First-principles data

Ho2Al3Ge4 [Cmce] | DFT (r2SCAN) | 450 nm reflectance 62 % | 550 nm reflectance 63 % | 633 nm reflectance 63 % | 650 nm reflectance 63 %
Co2 La1 Sb2 [P4/nmm] | DFT (r2SCAN) | imaginary part of the interband dielectric function at 3 eV 12 | imaginary part of the interband dielectric function at 5 eV 9.0
As3 Ge1 Si2 [C2/m] | r2SCAN+rVV10 | me* 0.36 m_0
Sc5 Si2 Sn2 [Cmce] | DFT (r2SCAN) | imaginary part of the interband dielectric function at 3 eV 13 | imaginary part of the interband dielectric function at 5 eV 9.9